DFT results

Task: estimate the DFT-r2SCAN result for KHCO<sub>2</sub> in No. 63.
Answer: electronic part of the relative permittivity (ε<sub>el</sub>) 2.18, min ω<sub>opt</sub>(Γ) 75 1/cm and highest Γ-point phonon frequency including LO–TO splitting 2931 1/cm

Q: What does DFT-r2SCAN give for K3AgSe2 in R-3c?
A: The electronic part of the relative permittivity (ε<sub>el</sub>) is 3.51.

Task: estimate the DFT-r2SCAN result for NaSCN in No. 62.
Answer: electronic part of the relative permittivity (ε<sub>el</sub>) 2.67, min ω<sub>opt</sub>(Γ) 39 1/cm, highest Γ-point phonon frequency including LO–TO splitting 2139 1/cm and average frequency of the IR-active modes 177 1/cm

Q: What does DFT-r2SCAN give for AlCuLi<sub>2</sub>As<sub>2</sub> in No. 72?
A: The electronic part of the relative permittivity (ε<sub>el</sub>) is 9.88.